Simulation summary

Compound  Space group  Theory  Result
La2Au7Al3  P2/m  r2SCAN meta-GGA  electrons per atom (filled shells, Al 3p) 2.5; band centre from the Fermi level (filled shells, Al 3p) -3.63 eV
FrTl2F7 (francium thallium fluoride)  No. 65  r2SCAN meta-GGA  electrons per atom (filled shells, Tl 6s) 0.6; band centre from the valence band top (filled shells, Tl 6s) -4.45 eV; electrons per atom (filled shells, Tl 6p) 0.5; band centre from the valence band top (filled shells, Tl 6p) -2.32 eV; electrons per atom (filled shells, F 2p) 5.6; band centre from the valence band top (filled shells, F 2p) -1.29 eV
intermetallic La3RuBi  No. 194  r²SCAN+rVV10  electrons per atom (filled shells, Bi 6s) 1.7; band centre from the Fermi level (filled shells, Bi 6s) -10.95 eV; electrons per atom (filled shells, Bi 6p) 3.6; band centre from the Fermi level (filled shells, Bi 6p) -2.58 eV
Ni(N2H4)3(NO3)2  No. 165  r²SCAN+rVV10  electrons per atom (filled shells, Ni 3d) 8.3; band centre from the valence band top (filled shells, Ni 3d) -1.47 eV; electrons per atom (filled shells, O 2p) 4.5; band centre from the valence band top (filled shells, O 2p) -4.25 eV; electrons per atom (filled shells, N 2p) 3.3; band centre from the valence band top (filled shells, N 2p) -6.64 eV
C18H16N4O2S  No. 1  r²SCAN+rVV10  electrons per atom (filled shells, N 2p) 3.6; band centre from the valence band top (filled shells, N 2p) -3.99 eV; electrons per atom (filled shells, S 3p) 3.7; band centre from the valence band top (filled shells, S 3p) -3.27 eV
Sb4PTe7  No. 164  r²SCAN+rVV10  electrons per atom (filled shells, Te 5s) 1.9; band centre from the Fermi level (filled shells, Te 5s) -11.77 eV; electrons per atom (filled shells, Te 5p) 4.2; band centre from the Fermi level (filled shells, Te 5p) -3.35 eV
Nb2IrAu  P4/mmm  r2SCAN meta-GGA  electrons per atom (filled shells, Nb 4d) 4.3; band centre from the Fermi level (filled shells, Nb 4d) -2.45 eV; electrons per atom (filled shells, Ir 5d) 7.8; band centre from the Fermi level (filled shells, Ir 5d) -3.46 eV; electrons per atom (filled shells, Au 5d) 9.5; band centre from the Fermi level (filled shells, Au 5d) -5.28 eV
Rb7NaBe2O6 (rubidium sodium beryllium oxide)  No. 2  r2SCAN meta-GGA  electrons per atom (filled shells, Rb 4p) 5.9; band centre from the valence band top (filled shells, Rb 4p) -10.79 eV; electrons per atom (filled shells, O 2p) 5.3; band centre from the valence band top (filled shells, O 2p) -1.10 eV
intermetallic Sr2IrZn2  No. 12  r2SCAN meta-GGA  electrons per atom (filled shells, Ir 5d) 8.8; band centre from the Fermi level (filled shells, Ir 5d) -1.98 eV; electrons per atom (filled shells, Zn 3d) 10; band centre from the Fermi level (filled shells, Zn 3d) -7.36 eV
SrSnI4 (strontium tin iodide)  No. 12  r²SCAN+rVV10  electrons per atom (filled shells, Sn 5s) 2.0; band centre from the valence band top (filled shells, Sn 5s) -5.27 eV; electrons per atom (filled shells, Sn 5p) 1.7; electrons per atom (filled shells, I 5p) 5.5; band centre from the valence band top (filled shells, I 5p) -1.87 eV
K2IrTe3O12  C2/m  r2SCAN meta-GGA  electrons per atom (filled shells, Te 5p) 1.2; band centre from the valence band top (filled shells, Te 5p) -7.35 eV; electrons per atom (filled shells, O 2p) 4.9; band centre from the valence band top (filled shells, O 2p) -4.13 eV
intermetallic Ti2Nb2In  No. 12  r2SCAN meta-GGA  electrons per atom (filled shells, In 5p) 2.6; band centre from the Fermi level (filled shells, In 5p) -2.74 eV